{"formula": "Ir2Mo3NiSi3", "sg": "P3m1", "xc": "DFT-r2SCAN", "electronic density of states near the Fermi level (within about 0.2 eV) [states/eV per atom]": 0.493, "shear modulus (VRH average) [GPa]": 39.20, "Young's modulus (Voigt–Reuss–Hill average) [GPa]": 110.5, "C11 [GPa]": 236.0, "C12 [GPa]": 186.5, "C13 [GPa]": 167.8}
{"formula": "Sr2In2Bi", "sg": "Cmmm", "xc": "DFT-HSE06", "electronic density of states near the Fermi level (within about 0.2 eV) [states/eV per atom]": 0.377}
{"formula": "Al2As2NSb", "sg": "Imm2", "xc": "GAM", "electronic density of states near the Fermi level (within about 0.2 eV) [states/eV per atom]": 0.314}
{"formula": "Al4Ga2LaZn", "sg": "P4/mmm", "xc": "PBEsol+D3", "remark": "doubtful", "electronic density of states near the Fermi level (within about 0.2 eV) [states/eV per atom]": 0.340}